{"formula": "V5SiC2", "sg": "I4/mcm", "case": "(001) surface", "xc": "r2SCAN", "work function [eV]": 4.76}
{"formula": "Sc2InSe(20-21) slab", "sg": "P6_3/mmc, no. 194", "xc": "r2SCAN+rVV10", "specific surface energy [J m⁻²]": 1.02}
{"formula": "Li3AsO4", "sg": "Pmn21", "case": "(010) surface", "xc": "r2SCAN", "ionization energy [eV]": 6.62}
{"formula": "SnWO4", "sg": "Pnna", "xc": "HSE06", "computed minimum direct band gap [eV]": 2.15, "measured": "SnWO4 (β, cubic, P213): band gap 2.6 eV"}
{"formula": "wurtz-stannite Ag2CdSiS4", "xc": "r2SCAN+rVV10", "flatness of the equilibrium crystal shape": 1.39, "weighted surface energy of the Wulff shape [J m⁻²]": 0.487}
{"formula": "V4AlGeC2", "sg": "P-6m2, no. 187", "xc": "PBEsol", "computed band gap [eV]": 0.00}
{"formula": "L21 Ni2MnSn(221) slab", "xc": "r2SCAN", "specific surface energy [J m⁻²]": 1.53}
{"formula": "Nb15CdB16(001) slab", "sg": "Cmm2, no. 35", "xc": "r2SCAN", "specific surface energy [J m⁻²]": 2.72}